Simulation summary

At the r2SCAN+D4 level, As2Kr (space group P63/mmc) shows a formation energy per atom of 0.0 eV/atom.
According to r2SCAN, cubic MoC has a formation energy per atom of 0.2 eV/atom. Measurements on MoC (phase not stated) find a formation enthalpy of -2 kcal/mol (298 K).
At the r2SCAN level, ScHf₂Si₂ (space group P4/mbm, No. 127) shows a formation energy per atom of -0.8 eV/atom.
According to r2SCAN, KGeTaO5 (space group C2/c) has a formation energy per atom of -2.5 eV/atom.
At the r2SCAN+rVV10 level, Al₃AsSe₂S (space group Amm2, No. 38) shows a formation energy per atom of -0.9 eV/atom.
According to r2SCAN, CsSrF3 (space group R-3) has a formation energy per atom of -3.6 eV/atom.
According to r2SCAN, Zn2NF (space group Pmc21) has a formation energy per atom of -1.0 eV/atom.
According to r2SCAN, SrCaNF (space group F-43m) has a formation energy per atom of -2.2 eV/atom.
At the r2SCAN level, CaPtN (space group P4₂/mmc, No. 131) shows a formation energy per atom of -0.8 eV/atom.
According to r2SCAN, Li₈O₃ (space group I4/mmm, No. 139) has a formation energy per atom of -1.5 eV/atom.
At the r2SCAN level, ZnPoF6 (space group R-3) shows a formation energy per atom of -2.4 eV/atom.
According to r2SCAN+U, Cs₂Ni(NO₃)₄ (space group P1̄, No. 2) has a formation energy per atom of -0.9 eV/atom.